When a Se substitutional on S in molybdenite (moly disulfide) (space group P6_3/mmc, No. 194) (substitution level 1/16) is calculated with HSE06+D3(BJ), the calculated widest gap near the Fermi level is 1.400 eV and the calculated gap between filled and empty levels is 1.400 eV.
We ran HSE06 hybrid DFT on a Mn substitutional on Ru in NiRuHfSc (space group F-43m, No. 216) (substitution level 1/8) and found that its density of states within about 0.4 eV of the Fermi level is 0.495 states/eV per atom.
When a (110) slab of CuTiHf (space group P4/nmm, No. 129) (slab thickness = 6.5 Å) is calculated with HISS, the work function is 4.04 eV.
When the (001) surface of V3WCr (space group C2/m) (17.5 Å film) is calculated with N12, the work function is 3.47 eV.
When a neutral Al vacancy (next to 10 Al and 2 Ti) in TiAl7 (space group Fm-3m) (32-atom cell) is calculated with r2SCAN meta-GGA, the density of states within about 0.4 eV of the Fermi level is 0.544 states/eV per atom.
We ran PET-MAD-S 1.6 (machine-learned potential) on Al3BAsP3 (space group Cm, No. 8) and found that its longitudinal speed of sound in a polycrystal is 7.663 km/s, its transverse speed of sound in a polycrystal is 4.546 km/s and its elastic Debye temperature is 564.2 K.
We ran WC on Al substituting for Si in HfSiO4 (space group I41/amd) (25% Al) (remark: doubtful: the moment doesn't fit the electron count, so bands are partly filled on this k-mesh) and found that its net spin moment of the cell is 0.870 μB and its largest spin moment on one atom is 0.098 μB.
When PdPtTe3S (space group P3m1, No. 156) is calculated with HSE06+D3(BJ) (remark: doubtful: the average over energy may be far from the value at the Fermi level itself, and can even change the other way), the density of states within about 0.2 eV of the Fermi level is 0.370 states/eV per atom.
When a (11-20) slab of BiSnAg (space group R-3m, No. 166) (slab thickness = 9.0 Å) is calculated with r2SCAN meta-GGA, the surface energy is 0.53 J/m2.
When S substituting for Br in HPbSeBr (space group C2/m) (1 in 6) is calculated with rVV10, the substitution energy is 1.97 eV.
We ran GAM on a (10-11) slab of SnLiAs (space group R-3m, No. 166) (slab thickness = 7.2 Å) and found that its electron affinity is 3.36 eV.
We ran SCAN+rVV10 on Mn2FeC6N6 (space group P-31m) and found that its calculated widest gap near the Fermi level is 2.950 eV and its calculated gap between filled and empty levels is 2.950 eV.